Calculations on a neutral C atom on As's site in clean GaAs(001)-β2(2×4) (A = 2.55 nm² per surface cell) with r²SCAN+rVV10 (remark: this method missed its lab check; a carrier lies partly on the slab's underside; may include the trapping of the dopant's carrier) yield a segregation energy from the seventh atomic layer to the top atomic layer (negative if favourable) of 0.32 eV, a segregation energy from the seventh atomic layer to the third atomic layer (a fourfold site) (negative if favourable) of -0.39 eV, a segregation energy from the seventh atomic layer to the third atomic layer (a threefold site next to one anion) (negative if favourable) of 0.34 eV and a segregation energy from the seventh atomic layer to the fifth atomic layer (negative if favourable) of -0.02 eV.
Calculations on a free-standing 0.46 nm diameter [110] nanowire of Al (Fm-3m) (3 atoms per repeat, 300 K, current along the wire) with PBEsol on rescaled r²SCAN geometries (remark: not checked against measurements) yield a ballistic conductance at E − E_F = -0.2 eV of 4.65 G₀, a ballistic conductance at E − E_F = -0.1 eV of 5.11 G₀, a ballistic conductance at E − E_F = +0.1 eV of 4.57 G₀ and a ballistic conductance at E − E_F = +0.2 eV of 3.88 G₀.